{"compound": "amorphous Si3N4 with 4.3 NH2 and 4.3 NH per nm²", "system": "reaction N-[C4H8O]* + HfI4 → N-HfI3* + [C4H8O]I* at a full inhibitor layer of butanal (bound by butanal → C4H8O*; 0.9 per nm²), 1.16 nm² cell", "method": "rev-vdW-DF2//r2SCAN+rVV10", "remark": "not checked against measurements; its edge-sharing tetrahedra may be unusually reactive; one patch of a glass that a learned potential made; the slab has a lower form", "reaction energy (from the separated reactants to the adsorbed products) [eV]": -1.40}
{"compound": "methylated amorphous SiO2 (a model of SiOCH), with 2.8 Si-CH3 and 1.4 OH per nm², carrying the product of O-H* + Ru(tmm)(CO)3 → O-Ru(CO)3(tmm·H)*", "system": "reaction Ru(CO)3(tmm·H)* + H2 → Ru(CO)2(tmm·H)(H2)* + CO, in-plane cell area 1.45 nm²", "method": "optB88-vdW//r2SCAN+rVV10", "remark": "not checked against measurements; one patch of a glass that a learned potential made; the precursor's own reaction is doubtful; the slab may have a lower form", "reaction energy (from the separated reactants to the adsorbed products) [eV]": 0.98, "reaction energy (from the separated reactants to the separated products) [eV]": 1.20, "desorption energy of the gaseous product [eV]": 0.22}
{"compound": "the reaction Ir(C2H4)2(acac)* → Ir(C2H4)(acac)* + C2H4* on Ir(111)", "system": "acac: acetylacetonate", "method": "r2SCAN+rVV10//rev-vdW-DF2", "remark": "this method puts whole depositions too far uphill", "reaction energy (each species adsorbed separately) [eV]": -0.84}
{"compound": "bare Mo(110)", "system": "reaction Ru(chd)(CO)3 → Ru(chd)(CO)2* + CO* (Ru(chd)(CO)3 = tricarbonyl(1,3-cyclohexadiene)ruthenium), 1.12 nm² cell", "method": "optB88-vdW//r2SCAN+rVV10", "remark": "not checked against measurements", "reaction energy (from the separated reactants to the adsorbed products) [eV]": -4.92}
{"compound": "Si₀.₅Ge₀.₅(100)(2×1) with one Cl per dimer atom", "system": "etch step (*Si)2GeCl2 + Cl(g) → (*Si)GeCl3 + *Si• (Cl• breaking the Ge-Si back bond, from the Ge side; once the site has reacted with 1 Cl2), initial bond lengths at one Ge site: Ge–Cl 2.14 and 2.24 Å, Ge–Si 2.37 and 2.46 Å, cell area 1.22 nm²", "method": "HSE06-D3(BJ)//r2SCAN+rVV10", "remark": "not checked against measurements; includes the strain of a crowded layer; its electronic state is in doubt; one random arrangement of the alloy; without the halogen atom's spin-orbit coupling", "reaction energy (from the separated reactants to the product, at the best site found) [eV]": -2.20}
{"compound": "the reaction TiH(N(CH3)2)2Cl* + H* → Ti(N(CH3)2)2Cl* + H2* on Al-terminated Al3Ti(110)", "method": "rev-vdW-DF2", "remark": "this method puts whole depositions too far uphill", "reaction energy (each species adsorbed separately) [eV]": 0.52}
{"compound": "the reaction Ni(CO)* → Ni* + CO* on Ni/Si-terminated NiSi(111)", "method": "optB88-vdW//rev-vdW-DF2", "remark": "this method puts whole depositions too far uphill", "reaction energy (each species adsorbed separately) [eV]": 0.83}
{"compound": "bond-breaking step Si₂H₆* → SiH₃SiH₂* + H* on chlorine-precovered rhodium (111), 4.0 Cl nm⁻²", "system": "slab cell with a surface area of 1.01 nm²", "method": "RPBE//rev-vdW-DF2", "remark": "not checked against measurements; it may split as it lands; a bond is so stretched that an adsorbate may be little more than its pieces; an adsorbed state may be short-lived", "reaction energy (each species adsorbed separately) [eV]": -2.58}
{"compound": "dissociation of adsorbed MoOI₂ into MoI₂* and O* on Si-terminated t-MoSi₂(112) (tetragonal)", "method": "optB88-vdW//rev-vdW-DF2", "remark": "this method puts whole depositions too far uphill", "reaction energy (each species adsorbed separately) [eV]": -0.60}
{"compound": "amorphous SiCN:H dielectric whose H atomic fraction is 21% (represented by Si₄₆N₃₂C₂₆H₂₈)", "system": "reaction Si-N + NH3 → Si-NH2 + H-N of one molecule with one Si-N bond, one 1.84 Å Si-N bond singled out for a low TS, attacked Si center bearing 1 N and 3 C, outgoing N attached to 3 Si with its other bonds 84° and 132° from the one that breaks", "method": "r2SCAN+rVV10", "remark": "this method missed its lab check on reaction energies; the glass is a bond-switching model; this glass's gap and easiest reactions may be those of defects", "reaction energy (from the free gas and the empty glass, negative if favourable) [eV]": -0.97}
{"compound": "clean ruthenium (0001) surface", "system": "reaction HfCpCl3 → Hf(C5H5)Cl2* + Cl* (HfCpCl3 = trichloro(cyclopentadienyl)hafnium) at a full inhibitor layer of (dimethylamino)trimethylsilane (bound by SiMe3(NMe2) → SiC5H14N* + ½ H2; 1.9 per nm²), in-plane cell area 1.57 nm²", "method": "optB88-vdW//r2SCAN+rVV10", "remark": "not checked against measurements; the inhibitors move aside, over an unknown barrier", "reaction energy (from the separated reactants to the adsorbed products) [eV]": -1.11}
{"compound": "reaction CNH2* → NH2* + C* on Si-terminated TiSi(210) (axes b < c < a)", "method": "rev-vdW-DF2", "remark": "not checked against measurements; the surface itself rearranges", "reaction energy (each species adsorbed separately) [eV]": 0.21}